1. 2H-metallic silver: LDA density of states within about 0.4 eV of the Fermi energy 0.270 states/eV per atom
2. V3Mo3RhGa (R3), 1 + 1 superlattice: PBEsol density of states within about 0.4 eV of the Fermi energy 1.105 states/eV per atom
3. In₂AuCuPd₆ (C2), m/n superlattice, m = 1, n = 1: r2SCAN density of states within about 0.4 eV of the Fermi energy 0.378 states/eV per atom
4. SrNiRuSi2 (I-4m2): PBEsol density of states within about 0.4 eV of the Fermi energy 0.446 states/eV per atom
5. YCoBi2 (P4/nmm): r2SCAN density of states within about 0.4 eV of the Fermi energy 0.524 states/eV per atom, spin polarisation in the vicinity of the Fermi level -21.24 %, highest spin moment of any atom 1.256 Bohr magnetons
6. SnCr₃ (P6₃/mmc): HSE06 density of states within about 0.4 eV of the Fermi energy 0.404 states/eV per atom
7. Zr₄SiGe (P4/nbm), m/n superlattice, m = 1, n = 1: r2SCAN density of states within about 0.4 eV of the Fermi energy 0.492 states/eV per atom
8. RhTa₆Sb (Pm-3), m/n superlattice, m = 1, n = 1: WC density of states within about 0.4 eV of the Fermi energy 1.050 states/eV per atom
9. Co₈RhPt (P2₁/m), m/n superlattice, m = 2, n = 2: r2SCAN density of states within about 0.4 eV of the Fermi energy 0.891 states/eV per atom, spin polarisation in the vicinity of the Fermi level -68.54 %, highest spin moment of any atom 1.932 Bohr magnetons
10. PdPtHf₆ (Pm-3): r2SCAN-L density of states within about 0.4 eV of the Fermi energy 1.070 states/eV per atom
11. MoCrMg₂N₄ (P-6m2), m/n superlattice, m = 1, n = 1: HSE06 density of states within about 0.4 eV of the Fermi energy 0.036 states/eV per atom
12. CdSn₂GeSeSTe₂ (Pm), m/n superlattice, m = 2, n = 2: r2SCAN+rVV10 density of states within about 0.4 eV of the Fermi energy 0.131 states/eV per atom
13. AISe (AgInSe₂) (R3m): r2SCAN density of states within about 0.4 eV of the Fermi energy 0.159 states/eV per atom
14. GaMnSm (P4/nmm): MVS density of states within about 0.4 eV of the Fermi energy 1.395 states/eV per atom, spin polarisation in the vicinity of the Fermi level 69.34 %, highest spin moment of any atom 5.455 Bohr magnetons
15. TaS2 (R-3m): rev-vdW-DF2 density of states within about 0.4 eV of the Fermi energy 0.461 states/eV per atom
16. BiSrHg₄As (R-3m), m/n superlattice, m = 2, n = 2: r2SCAN density of states within about 0.4 eV of the Fermi energy 0.318 states/eV per atom
17. Cu3Al (Pmmn): PBEsol density of states within about 0.4 eV of the Fermi energy 0.306 states/eV per atom
18. NiCoCr₄B₄ (Pmmm), m/n superlattice, m = 1, n = 1: PBEsol density of states within about 0.4 eV of the Fermi energy 0.692 states/eV per atom
19. Mn₃Ti₃O (P31m), m/n superlattice, m = 1, n = 1: GAM density of states within about 0.4 eV of the Fermi energy 0.780 states/eV per atom, spin polarisation in the vicinity of the Fermi level -3.39 %, highest spin moment of any atom 3.340 Bohr magnetons
20. rock-salt zirconium(III) nitride: vdW-DF3-opt2 density of states within about 0.4 eV of the Fermi energy 0.329 states/eV per atom, G_VRH 153.6 GPa, VRH-averaged elastic modulus E 385.1 GPa, c11 563.5 GPa, c12 109.5 GPa, c44 117.7 GPa; vs experimental value: shear modulus = 160 GPa, Young's modulus = 510 GPa (fcc), C11 = 471 GPa (rock salt), C12 = 88 GPa (rock salt), C44 = 138 GPa (rock salt)
21. B2 CoGa (Pm-3m): PBEsol+SOC density of states within about 0.4 eV of the Fermi energy 0.622 states/eV per atom
22. ZnTiHfN (P2/m), m/n superlattice, m = 1, n = 1: WC density of states within about 0.4 eV of the Fermi energy 0.509 states/eV per atom
23. FeCo2Pt2Pd3 (P4/nmm), 2 + 2 superlattice: LDA density of states within about 0.4 eV of the Fermi energy 1.116 states/eV per atom, spin polarisation in the vicinity of the Fermi level -30.00 %, highest spin moment of any atom 2.956 Bohr magnetons
24. gold (Au) (P6/mmm): r2SCAN-L density of states within about 0.4 eV of the Fermi energy 0.276 states/eV per atom
25. Cd₂Au₂ScY (P4mm), m/n superlattice, m = 2, n = 2: r2SCAN density of states within about 0.4 eV of the Fermi energy 0.472 states/eV per atom
26. D022 tantalum trialuminide: LDA density of states within about 0.4 eV of the Fermi energy 0.195 states/eV per atom
27. SiGe₃C (Imm2): PBEsol density of states within about 0.4 eV of the Fermi energy 0.069 states/eV per atom
28. TiZrS₂ (Pmmn), m/n superlattice, m = 2, n = 2: GFN1-xTB (tight binding) (remark: doubtful: it relaxed to a cell whose proportions differ from the given one's by over 8%) density of states within about 0.4 eV of the Fermi energy 2.552 states/eV per atom
29. cobalt digermanide (CoGe₂) (I4/mcm): PBEsol density of states within about 0.4 eV of the Fermi energy 0.455 states/eV per atom
30. Ru₂Hf₂SiGe (P-6m2), m/n superlattice, m = 1, n = 1: r2SCAN density of states within about 0.4 eV of the Fermi energy 0.602 states/eV per atom
31. NiCoTa₄ (Cmme), m/n superlattice, m = 1, n = 1: r2SCAN density of states within about 0.4 eV of the Fermi energy 0.855 states/eV per atom
32. Ru₃WTi₂Ta₂ (P4mm), m/n superlattice, m = 2, n = 2: r2SCAN density of states within about 0.4 eV of the Fermi energy 0.498 states/eV per atom